First-principles data

SrK3 [#221]; r2SCAN, from the Fermi surface; mean plasma frequency 4.06 eV
ZnOsSc2 [#123]; r2SCAN, from the Fermi surface; mean plasma frequency 4.74 eV
L11 silver antimony ditelluride; r2SCAN+rVV10, from the Fermi surface; mean plasma frequency 2.79 eV
RhPt2Ge [#69]; r2SCAN, from the Fermi surface; mean plasma frequency 3.09 eV
AcPt2Zn4 [P42/mnm]; r2SCAN, from the Fermi surface; mean plasma frequency 4.68 eV
Bi6Ba6O17 [#71]; r2SCAN, from the Fermi surface; mean plasma frequency 1.80 eV
In3Te2 [#166]; r2SCAN+rVV10, from the Fermi surface; mean plasma frequency 3.92 eV
GaSr4Si3 [#25]; r2SCAN+rVV10, from the Fermi surface; mean plasma frequency 2.20 eV
L10 PtPd; r2SCAN+rVV10, from the Fermi surface; mean plasma frequency 7.51 eV
FeB4 [Pnnm]; r2SCAN, from the Fermi surface; mean plasma frequency 2.90 eV
Hf2Sn [P63/mmc]; r2SCAN, from the Fermi surface; mean plasma frequency 2.55 eV
Ni2B (dinickel boride) [#140]; r2SCAN, from the Fermi surface; mean plasma frequency 5.08 eV
Ti3TlS6 [#164]; r2SCAN, from the Fermi surface; mean plasma frequency 2.33 eV
Sn4S5 [#87]; r2SCAN+rVV10, from the Fermi surface; mean plasma frequency 3.45 eV
Ta3Te2 [#155]; r2SCAN, from the Fermi surface; mean plasma frequency 2.75 eV
Ga4RhNi3 [#146]; r2SCAN, from the Fermi surface; mean plasma frequency 4.05 eV